{"compound": "isolated slab with 6 metal-atom layers built from bulk ferroelectric Pca21 ZrO2 in the (110) orientation", "system": "polar along c, both faces bare", "method": "r2SCAN+rVV10", "remark": "not checked against measurements", "interlayer separation Δz between cation planes 1 and 2 (plane 1 at the surface, two-face average) [Å]": 1.306, "interlayer separation Δz between cation planes 2 and 3 (plane 1 at the surface, two-face average) [Å]": 2.247, "interlayer separation Δz between cation planes 3 and 4 (plane 1 at the surface, two-face average) [Å]": 1.446}
{"compound": "isolated slab with 3 metal-atom layers built from bulk antipolar Pbca HfO2 in the (201) orientation", "system": "clean slab, indexed to a 10.0 × 5.2 × 5.0 Å bulk cell", "method": "r2SCAN+rVV10", "remark": "not checked against measurements; the film left that phase as it relaxed, and what it became depends on the search", "interlayer separation Δz between cation planes 1 and 2 (plane 1 at the surface, two-face average) [Å]": 1.627}